(100) LaSi2NbO8 surface (No. 119), 6.9 Å slab
functional: r2SCAN
remark: doubtful: it includes the strain energy of another functional's geometry
surface energy: 0.56 J/m²

NiRu intermetallic (No. 123), (110)-oriented surface, 9.0 Å slab
functional: RPBE
remark: doubtful: it includes the strain energy of another functional's geometry
surface energy: 2.40 J/m²

magnesium zinc telluride (MgZn2Te3) (No. 156), (11-20)-oriented surface, 4.4 Å slab
functional: r2SCAN+rVV10
surface energy: 0.37 J/m²

NiAg2Cu2Al5 (Cm), (010) surface, 6.1 Å film
functional: PBE
remark: doubtful: it includes the strain energy of another functional's geometry
surface energy: 1.17 J/m²

Pd2AuSn2 intermetallic (No. 156), (11-20)-oriented surface, 6.7 Å slab
functional: WC
remark: doubtful: it includes the strain energy of another functional's geometry
surface energy: 1.03 J/m²

titanium molybdenum nitride (TiMo3N2) (No. 44), (010)-oriented surface, 8.4 Å slab
functional: PBEsol
surface energy: 2.21 J/m²

(010) ordered W0.5Mo0.5Si2 surface (No. 11), 9.1 Å slab
functional: PET-OMat-S (machine-learned potential)
surface energy: 2.02 J/m²

(11-20) ordered ZnSe0.4Te0.6 surface (No. 160), 6.3 Å slab
functional: PET-MAD-S 1.6+D3(BJ) (machine-learned potential)
surface energy: 0.51 J/m²

(110) zinc-blende cadmium sulfide surface (No. 216), 6.3 Å slab
functional: Stillinger-Weber (force field)
surface energy: 0.92 J/m²

(001) B1 lead telluride surface, 16.1 Å slab
functional: TPSS
remark: doubtful: it includes the strain energy of another functional's geometry
surface energy: 0.18 J/m²

LuYNi2In intermetallic (No. 38), (010)-oriented surface, 5.7 Å slab
functional: MACE-MPA-0 (machine-learned potential)
surface energy: 1.19 J/m²

ScHf5 intermetallic (No. 189), (10-10)-oriented surface, 19.1 Å slab
functional: PBEsol
surface energy: 2.15 J/m²

molybdenum cobalt silicide (MoCoSi) (No. 62), (001)-oriented surface, 10.4 Å slab
functional: PBEsol
remark: doubtful: it includes the strain energy of another functional's geometry
surface energy: 3.20 J/m²

(0001) hcp rhodium surface, 6.5 Å slab
functional: MACE-MPA-0 (machine-learned potential)
surface energy: 1.75 J/m²

Bi2O2Se (I4/mmm), (101) surface, 3.7 Å film
functional: PBE
surface energy: 0.39 J/m²

MnFe2 intermetallic (No. 164), (0001)-oriented surface, 7.3 Å slab
functional: SevenNet-l3i5 (machine-learned potential)
surface energy: 1.96 J/m²

(110) Ti2N2O surface (No. 36), 5.1 Å slab
functional: PBEsol
surface energy: 1.21 J/m²

(110) beta-mercury sulfide surface, 12.5 Å slab
functional: PET-OMat-S (machine-learned potential)
surface energy: 0.16 J/m²

(11-20) ordered Hg0.25Cd0.5Zn0.25O surface (No. 156), 6.9 Å slab
functional: PBEsol
surface energy: 0.54 J/m²

(11-20) ordered MgS0.5Se0.5 surface (No. 166), 3.8 Å slab
functional: RPBE
surface energy: 0.48 J/m²

hafnium tin oxide (HfSnO4) (No. 65), (100)-oriented surface, 10.3 Å slab
functional: MACE-MPA-0 (machine-learned potential)
surface energy: 0.95 J/m²

PtNiSi (P3m1), (11-20) surface, 5.8 Å film
functional: RPBE
remark: doubtful: it includes the strain energy of another functional's geometry
surface energy: 1.62 J/m²

NiAl5 intermetallic (No. 65), (100)-oriented surface, 7.8 Å slab
functional: EAM (force field)
surface energy: 1.12 J/m²

(100) Ti2CSi surface (No. 31), 4.5 Å slab
functional: PET-OMat-S (machine-learned potential)
surface energy: 2.15 J/m²